First-principles data

Within r²SCAN, the H_{i}-N_{O} associate in monoclinic HfO2 (P2_1/c) (O site in a shell of 4 Hf, mean radius 2.20 Å, charge states -1 and -2 with net moments of 1 μB and 0 μB respectively, the -1 state being metastable) (remark: one charge is never the lowest (negative U); the pair isn't bound at some charges; the host also self-traps holes; from an extrapolated curve; such barriers missed their lab check, and real ones can be far lower) is found to have a classical hole trapping barrier from configuration-coordinate potential energy curves, defect charge -2 before capture of 0.13 eV.